First-principles data

At the DFT-PBEsol level, a neutral missing Mo atom (next to 3 Mo, 3 Nb and 2 W) in NbW3Mo3 (R3m, no. 160) (28-atom supercell) shows a density of states within about 0.4 eV of the Fermi level of 0.570 states/eV per atom.